Calculated properties

When the etch step *NH2 + *NH → *N + NH3(g) (NH3 forming from NH2 and a neighbouring NH; once the site has reacted with 3 HBr) on clean AlN(10-10) surface (periodic slab with a lateral area of 0.93 nm²) is calculated with r2SCAN+rVV10 (remark: the initial surface may have a lower form), the vacuum-referenced highest occupied eigenvalue of the slab prior to the step is -6.74 eV and the vacuum-aligned LUMO level of the starting slab is -3.67 eV.
We ran r2SCAN+rVV10 on an S atom (in F3S; bonded to 3 F, and to Ge of the surface) of reacted SF6 (split into F3S (on Ge), F (on Ge) and 2 × F (on Si)) on bare Si0.5Ge0.5(100) in the p(2×2) buckled-dimer reconstruction (areal coverage of 0.82 per square nanometer) (remark: one random arrangement of the alloy; other products may be lower) and found that its smallest bond length d(S–F) is 1.60 Å, its maximum S–F bond length is 1.75 Å, its r(S_ads–Ge_surf) is 2.34 Å and its vertical distance above the highest heavy atom of the adsorbate-free surface is 1.5 Å.
We ran rev-vdW-DF2 on NH3* dissociation to NH2* + H* on I/Mo(321) with 6.3 I atoms/nm² (simulation cell of 1.11 nm² in the surface plane) (remark: not checked against measurements) and found that its ΔEr (each adsorbed species calculated separately) is -0.70 eV.
We ran r2SCAN on antimony impurity at the (10-12)[1-210] symmetric tilt boundary in hexagonal close-packed ruthenium (substitutional at the most compressed Ru site, one solute per 0.69 nm²) (remark: this method missed its lab check) and found that its E_seg vs. substitutional solute in bulk Ru (E_seg < 0: segregation favored) is -0.27 eV.
We ran harmonic transition-state theory on rev-vdW-DF2 on bromine loss from adsorbed SiH2Br2 (SiH2Br2* → SiH2Br* + Br*) on the Si/Ti-terminated C54-TiSi2(131) slab with bulk axes a < b < c (remark: this method missed its lab check on barriers; an adsorbate has partly split; it probably has a faster way to split) and found that its log10(kf/s⁻¹) at 200 °C is 11.7, its log10(kf/s⁻¹) at 300 °C is 11.9 and its log10(kf/s⁻¹) at 400 °C is 12.0.
We ran HISS on a Ge dangling bond backed by two O and one Ge near the GeO2/Ge(001) interface (model 2) (1.1 Å into the amorphous GeO2 from interface 1, total charge 0, reaction: Ge-H → bare Ge + H on a nearby anion) (remark: one path at one site in one model; an end point may not be fully relaxed; the products have a lower arrangement; not checked against measurements) and found that its back-reaction barrier, Eb,rev is 0.17 eV and its total-energy change from initial to final state is 1.19 eV.
When a Ga atom (bonded to 5 O; 2.74 Å from the defect) at interstitial H (charge +1; as a hydroxyl; nearest metals Ga at 2.3 Å, Ga at 2.5 Å, Ga at 2.7 Å, In at 2.9 Å and In at 3.1 Å) in In-Ga-O in the amorphous phase (In:Ga at. ratio 1:5) is calculated with LAK on r2SCAN geometries (remark: such values missed their lab check; a learned potential made the glass), the NQCC C_Q for Ga-71 is 12.5 MHz.
We ran ωB97M-V/SMD//B3LYP-D4 with no outer waters on [CeF3(OH)(H2O)2]- in aqueous media (roughly octahedral, doublet) and found that its WBI_min(Ce–F) is 0.65, its greatest Wiberg index W(Ce–F) is 0.67, its WBI(Ce–OH) is 0.45, its smallest Ce–O(water) Wiberg bond index (WBI) is 0.16 and its WBI_max(Ce–OH₂) is 0.17.
When the TS geometry for migration of atomic carbon into the Al3Ta(110) surface terminated by Al (C areal density 1.4 × 10¹⁴ cm⁻², lowest-energy subsurface site no deeper than 2.15 Å ↔ lowest-energy site at 2.15–5 Å depth) is calculated with rev-vdW-DF2 (remark: a whole plane shifted sideways, so it may depend on the slab's size), the maximum displacement of the host atoms is 0.49 Å and the elastic strain energy stored in the host lattice is 1.54 eV.
When Na_i at the ⟨c⟩ screw threading dislocation core in GaN (P6_3mc) (b = [0001], u = [0001], lowest-energy core of those found, linear defect density 1/(10.4 Å)) is calculated with HSE06 on r2SCAN geometries (remark: the same calculation in r2SCAN missed its lab check in Si), the Eb to the dislocation (q = +1, Eb > 0 attractive) is 1.71 eV.
When a w-GaN(0001) capacitor with NiO2-terminated LaNiO3(001) electrodes under short-circuit boundary conditions (8 cation planes thick, cubic perovskite LaNiO3 strained to fit the film, single domain, at the interface that the polarization points away from) is calculated with r2SCAN+rVV10 (remark: not checked against measurements; an electrode reconstructed; an interface reacted), the areal density of contacts between nitrogen in the film and nickel in the electrode is 11.4 per nm², the min. contact length (film N to electrode Ni) is 1.75 Å, the mean contact distance between the film's nitrogen and the electrode's nickel atoms is 1.86 Å, the areal density of contacts between gallium in the film and oxygen in the electrode is 22.8 per nm², the min. contact length (film Ga to electrode O) is 1.87 Å and the mean contact distance between the film's gallium and the electrode's oxygen atoms is 1.92 Å.
When mercury incorporated on the silicon sublattice (Hg_Si) in 4H-SiC (P6_3mc) (4H polytype, charge 0, spin 1, on the hexagonal site of Si, about Cs symmetry, nucleus: Si with 4 C at 1.86 to 1.89 Å, 3.8 Å from the atom with the most spin, mean of 2 alike) is calculated with r2SCAN on HSE06 geometries, the Voronoi spin population of the atom is 0.009 electrons.